First-principles data

| crystal | system | method | height relative to the topmost heavy atom of the surface before adsorption [angstrom] |
|---|---|---|---|
| clean m-HfO2(-111) | O atom (bonded to C, and to Hf of the surface; O-C 1.17 Å, O-surface Hf 2.41 Å; one of 2 alike) of intact adsorbed W(CO)6, areal coverage of 0.76 per square nanometer | r2SCAN+rVV10 | 1.3 |